DFT results

With DD-r2SCAN, we obtain for a defect pair of an oxygen vacancy and a silicon atom occupying a hafnium lattice site in baddeleyite-type hafnium oxide (O site surrounded by 3 Hf atoms averaging 2.08 Å away, m_tot(q = +1) = 1 μB, m_tot(q = 0) = 0 μB, q = 0 not in its ground-state configuration) (remark: one charge is never the lowest (negative U); such values missed their lab check) a relaxation energy (charge +1, from the geometry of charge 0) of 1.50 eV, a Huang Rhys factor (charge +1, from the geometry of charge 0) of 46, an effective phonon energy (charge +1, along the +1/0 configuration coordinate) of 28 meV, a relaxation energy (charge 0, from the geometry of charge +1) of 1.13 eV, a Huang Rhys factor (charge 0, from the geometry of charge +1) of 37 and an effective phonon energy (charge 0, along the +1/0 configuration coordinate) of 25 meV.